* tetragonal MnAu5Cu in P4/mmm, neutral interstitial Mn, 28-atom cell: DFT-r2SCAN D(E) averaged from about 0.4 eV below to about 0.4 eV above E_F 0.292 states/eV per atom, spin polarization near E_F -19.17 %, total spin moment per cell 22.61 Bohr magnetons, maximum atom-resolved spin moment 4.480 Bohr magnetons
* MoP in P3m1: r²SCAN+D3(BJ)-ATM D(E) averaged from about 0.4 eV below to about 0.4 eV above E_F 0.386 states/eV per atom
* trigonal Pt2Al3 in P-3m1, In substituting for Pt, 5.56% In: DFT-PBEsol D(E) averaged from about 0.4 eV below to about 0.4 eV above E_F 0.169 states/eV per atom
* Pt (platinum), Nb at a substitutional site, 12.5% Nb: HSE12s D(E) averaged from about 0.4 eV below to about 0.4 eV above E_F 0.706 states/eV per atom